First-principles data

According to DFT-HSE06, Hf2AlN3 [Immm] has a density of states within about 0.2 eV of the Fermi energy of 0.192 states/eV per atom.

At the DFT-r2SCAN level, ordered TiGe0.5Si0.5 [Pmma] shows a density of states within about 0.2 eV of the Fermi energy of 0.364 states/eV per atom.

At the AM05 level, CaAg2In [P4/mmm] shows a density of states within about 0.2 eV of the Fermi energy of 0.486 states/eV per atom.

According to rSCAN, ZrPtNi4 [F-43m] has a density of states within about 0.2 eV of the Fermi energy of 0.947 states/eV per atom.